Simulation summary

With DFT (r2SCAN), we obtain for O-site As in corundum (alumina) (M_tot = 0 μ_B at q = +5, M_tot = 1 μ_B at q = +4) (remark: it has rearranged away from the named sites; an unsure charge correction; such values missed their lab check) a full width at half maximum of the emission band at 0 K for electron capture at charge +5 of 0.68 eV.

Calculations on an O atom (bonded to 1 In and 2 Ga; to 1 In, 2 Ga and 1 Zn without the defect; 3.97 Å from the defect) at interstitial H (charge -1; as H on metal; nearest metals Zn at 1.6 Å, Ga at 1.8 Å, Ga at 2.4 Å, Ga at 2.8 Å and Ga at 2.9 Å) in amorphous oxide with a metal composition of In:Ga:Zn = 1:4:1 with LAK on r2SCAN geometries (remark: such values missed their lab check; a learned potential made the glass; usually not the lowest form at this charge; includes a lasting rearrangement of the glass) yield an electric quadrupole coupling constant C_Q of the O-17 nucleus of 4.63 MHz.

With harmonic transition-state theory on rev-vdW-DF2, we obtain for the reaction MoH2(cyclo[CCHCHCHCH])(Cp)* → MoH2(Cp)* + cyclo[CCHCHCHCH]* on Mo/N-terminated β-Mo2N(001) (remark: this method missed its lab check on barriers; an adsorbate's ring lies on the surface, and has nearly left its metal) a log10(k_1/s⁻¹), forward step, T = 200 °C of 11.2, a log10(k_1/s⁻¹), forward step, T = 300 °C of 11.6 and a log10(k_1/s⁻¹), forward step, T = 400 °C of 11.9.

Calculations on the gas-phase ligand exchange MoO2Cl2 + GeH4 → MoH(O)2Cl + GeH3Cl with ωB97X-D3(BJ) yield a Mo–Cl bond distance (reacting bond, first reactant) of 2.24 Å, a Mo–Cl Mayer bond order in the first reactant (reacting bond) of 1.00, a Hirshfeld atomic charge on molybdenum in reactant 1 of 0.89 e, a length of the reacting Ge–H bond in the second reactant of 1.53 Å, a Mayer bond order in reactant 2 of the Ge–H bond involved in the reaction of 0.96 and a q(Ge) (Hirshfeld, second reactant) of 0.24 e.

With optB88-vdW on rev-vdW-DF2 geometries, we obtain for an ordered monolayer of the carboxylic acid C7H5F9O2 (R-COOH → RCOO* + ½ H2, R = 1H,1H,2H,2H-perfluorohexyl) on clean Cu(100) (remark: not checked against measurements; a small difference, which magnifies errors) an incremental reaction energy per added molecule (2.25 → 2.63 nm⁻², negative if exothermic) of -1.5 eV and an incremental reaction energy per added molecule (2.63 → 3.16 nm⁻², negative if exothermic) of -1.7 eV.

With DFT (r2SCAN), we obtain for an O atom (bonded to 4 In; 2.36 Å from the defect) at interstitial H (charge +1; as a hydroxyl; nearest metals Ga at 2.3 Å, In at 2.7 Å, In at 2.7 Å, In at 2.9 Å and In at 2.9 Å) in amorphous oxide with a metal composition of In:Ga:Zn = 3:1:2 (remark: such values missed their lab check; a learned potential made the glass; includes a lasting rearrangement of the glass) an electric quadrupole coupling constant C_Q of the O-17 nucleus of -2.91 MHz and a η (EFG) of 0.59.

Calculations on the reaction CH3Cl(g) → CH3* + Cl* (dissociative adsorption) at two neighbouring atoms of a step's edge (bare C and bare C) on H-precovered 4H-SiC(0001) surface with bilayer steps, bare only where the reaction needs open sites (2.62 nm² surface cell) with rev-vdW-DF2//r2SCAN+rVV10 (remark: r2SCAN+rVV10 missed its lab check on barriers; a higher saddle may lie on the way; a spin crossing wasn't calculated) yield an E_a from the adsorbed state of 0.98 eV, a ΔE_TS with reactants at infinite separation as reference of 0.71 eV, an energy barrier of the reverse step of 3.54 eV and a ΔE‡_overall, largest rise from any state to a subsequent one of 0.98 eV.

Calculations on the band of the bend of CH bonded to two C and W (the 6th highest in wavenumber of 7 such; one mode per cell) at the reacting site after the step aniline → NHPh* + H* (aniline dissociates at a bond to H) on clean W(110) (cell area 1.1 nm²) with r2SCAN+rVV10 (remark: the product may have lower forms) yield a contribution of the assigned motion to the band of 60 %.